Task: estimate the DFT-r2SCAN result for the recoil ejection of GeF from the surface of HF-modified Ge(100) (1.6 HF nm⁻² added to the bare p(2×2) buckled-dimer surface) (GeF group with 3 Ge–Ge bonds to the solid and its Ge at 1.68 Å below the outermost atom, launched as a whole along the outward normal, 1.28 nm² surface cell, T = 0 K).
Answer: average Ge–Ge bond distance to the substrate before the kick 2.47 Å, d(Ge-F) within the group, prior to the kick 1.78 Å and initial net Bader charge of the group -0.05 e